1. BaIr2O6(10-12) surface in P-31m, trigonal: r2SCAN work function 4.78 eV
2. Mn3Al in I4/mmm, (112) surface: r2SCAN work function 4.60 eV
3. HfNiSi(101) surface in Pnma, orthorhombic, non-spin-polarized: r2SCAN work function 3.79 eV
4. RaTaO3(110) surface in Pm-3m, cubic: r2SCAN+rVV10 work function 2.86 eV
5. alpha-ZrSi in Pnma, (211) surface: r2SCAN work function 3.70 eV
6. Zr3NiSi3(20-1) surface in C2/m, monoclinic, non-spin-polarized: r2SCAN work function 3.07 eV
7. ZrVZn4 in F-43m, (100) surface: r2SCAN work function 4.21 eV
8. Ta3Au4(001) surface in I4/mmm, tetragonal: r2SCAN work function 4.15 eV
9. PdAl2(110) surface in Fm-3m, cubic: r2SCAN work function 4.56 eV
10. Ta2Te3(001) surface in C2/m, monoclinic: rev-vdW-DF2 work function 4.83 eV
11. ZrGeSi in Cmcm, (130) surface: r2SCAN work function 4.19 eV
12. ThCu2Si2 in I4/mmm, (116) surface: r2SCAN work function 3.90 eV
13. V2Re in P-3m1, (12-32) surface: r2SCAN work function 4.13 eV
14. Pd2AuPb(211) surface in P4/mmm, tetragonal: r2SCAN work function 4.42 eV
15. CsCl-type RuSi in Pm-3m, (100) surface: r2SCAN work function 4.67 eV
16. HfTi2O in Cmmm, (130) surface: r2SCAN work function 4.38 eV
17. Zr4AlC2 in Cmcm, (130) surface: r2SCAN work function 3.74 eV
18. W4CoNiB4 in Pmmm, (121) surface, no spin: r2SCAN work function 4.67 eV
19. Pd16B3(110) surface in C2/c, monoclinic: r2SCAN work function 4.78 eV
20. Ta3Au2C2 in P-3m1, (0001) surface: r2SCAN work function 4.14 eV
21. Hf5Sb4(11-22) surface in P63/mcm, hexagonal: r2SCAN work function 3.90 eV
22. SrRh2P4 in I4/mmm, (110) surface: r2SCAN work function 3.20 eV
23. ScMo3(001) surface in P4/nmm, tetragonal: r2SCAN work function 2.86 eV
24. Cu13Ta6Nb6O36(100) surface in C2/m, monoclinic: r2SCAN work function 3.65 eV